We ran r2SCAN+rVV10 on VCp2 adsorbed on bare Cu(111) (non-dissociative adsorption, θ = 1.14 nm⁻²) and found that its shortest bond from adsorbate C to surface Cu is 2.71 Å.